Computed values

Calculations on V2Ir3In in P4/mmm with MACE-MPA-0 (machine-learned potential) yield an elastic constant C44 of 76.96 GPa, a Poisson's ratio (Hill average) of 0.320, a longitudinal speed of sound in a polycrystal of 4.774 km/s, a transverse speed of sound in a polycrystal of 2.455 km/s and an elastic Debye temperature of 332.4 K.